compound; theory; remark; segregation energy from the Ir lattice interior, most stable bulk site as reference (negative = stable segregation) [eV]
grain boundary diffusion of S along the Σ5 (210)[001] symmetric tilt grain boundary in fcc Ir; r2SCAN meta-GGA; this method missed its lab check; -1.98